{"formula": "Zn2LiNaRb2Se4", "sg": "C222", "xc": "PET-OMat-S (machine-learned potential)", "remark": "without LO-TO splitting", "maximum zone-center phonon frequency (no LO-TO splitting) [cm⁻¹]": 366}
{"formula": "ZrMgNa2S4", "sg": "P2/m", "xc": "SevenNet-l3i5 (machine-learned potential)", "remark": "without LO-TO splitting", "maximum zone-center phonon frequency (no LO-TO splitting) [cm⁻¹]": 312}
{"formula": "Mg3Sr2O5", "sg": "Immm", "xc": "PET-OMat-S (machine-learned potential)", "remark": "without LO-TO splitting", "maximum zone-center phonon frequency (no LO-TO splitting) [cm⁻¹]": 578}
{"formula": "VAu3", "sg": "Pm-3m", "xc": "SevenNet-l3i5 (machine-learned potential)", "remark": "without LO-TO splitting", "maximum zone-center phonon frequency (no LO-TO splitting) [cm⁻¹]": 121}
{"formula": "rutile tin(IV) oxide", "case": "+1.2% shear deformation between [001] and [110]", "xc": "DFT-r2SCAN", "remark": "without LO-TO splitting", "maximum zone-center phonon frequency (no LO-TO splitting) [cm⁻¹]": 764, "observed": "unstrained SnO2 (rutile, P42/mnm): highest zone-centre phonon = 776 cm⁻¹ (single crystal, B2g, Raman)"}
{"formula": "ZnHgCd2Te4", "sg": "P3m1", "xc": "DFT-PBEsol", "remark": "without LO-TO splitting", "maximum zone-center phonon frequency (no LO-TO splitting) [cm⁻¹]": 178}
{"formula": "GaCo3Sc2", "sg": "R-3m", "case": "P = 2.5 GPa", "xc": "DFT-PBEsol", "remark": "without LO-TO splitting", "maximum zone-center phonon frequency (no LO-TO splitting) [cm⁻¹]": 362}
{"formula": "WPtSrO6", "sg": "P312", "xc": "DFT-PBEsol", "remark": "without LO-TO splitting", "maximum zone-center phonon frequency (no LO-TO splitting) [cm⁻¹]": 746}
{"formula": "Zr6Cr3CuIr2", "sg": "Cmmm", "xc": "SevenNet-0 (machine-learned potential)", "remark": "without LO-TO splitting", "maximum zone-center phonon frequency (no LO-TO splitting) [cm⁻¹]": 236}
{"formula": "Ni2ZrMg", "sg": "Fm-3m", "case": "+0.75% shear deformation between [001] and [110]", "xc": "EAM (force field)", "remark": "without LO-TO splitting", "maximum zone-center phonon frequency (no LO-TO splitting) [cm⁻¹]": 356}
{"formula": "CdScKF6", "sg": "P312", "xc": "PET-MAD-S 1.6 (machine-learned potential)", "remark": "without LO-TO splitting", "maximum zone-center phonon frequency (no LO-TO splitting) [cm⁻¹]": 482}
{"formula": "LaYS2", "sg": "R3m", "xc": "DFT-PBEsol", "remark": "without LO-TO splitting", "maximum zone-center phonon frequency (no LO-TO splitting) [cm⁻¹]": 305}
{"formula": "ZnCd2Mg2Te5", "sg": "Imm2", "xc": "DFT-PBEsol", "remark": "without LO-TO splitting", "maximum zone-center phonon frequency (no LO-TO splitting) [cm⁻¹]": 285}
{"formula": "CrGe2", "sg": "I4/mmm", "case": "at the lattice parameters of CrSi2", "xc": "SevenNet-0 (machine-learned potential)", "remark": "without LO-TO splitting", "maximum zone-center phonon frequency (no LO-TO splitting) [cm⁻¹]": 369}
{"formula": "CoCaPH", "sg": "R-3m", "xc": "DFT-PBEsol", "remark": "without LO-TO splitting", "maximum zone-center phonon frequency (no LO-TO splitting) [cm⁻¹]": 1624}
{"formula": "Pt5V", "sg": "Cmmm", "xc": "PET-OMat-S (machine-learned potential)", "remark": "without LO-TO splitting", "maximum zone-center phonon frequency (no LO-TO splitting) [cm⁻¹]": 202}